{"compound": "(010) orthorhombic SrLaAuSTe2 surface", "space_group": "Cmcm", "system": "7.2 Å film", "method": "r2SCAN meta-GGA", "electron affinity [eV]": 2.91}
{"compound": "tetragonal ordered In0.5Al0.5P0.25As0.75", "space_group": "P-4m2", "system": "Sn dopant on a P site (SnP), 1 in 4", "method": "DD-RSH-CAM", "theoretical gap between filled and empty levels [eV]": 0.000}
{"compound": "rhombohedral Zn3Ga5", "space_group": "R-3m", "method": "GGA-PBEsol", "remark": "doubtful", "density of states within about 0.4 eV of the Fermi level [states/eV per atom]": 0.371}
{"compound": "(11-20) rhombohedral HgBiAs surface", "space_group": "R3m", "system": "8.0 Å film", "method": "SG4", "ionization energy [eV]": 4.28}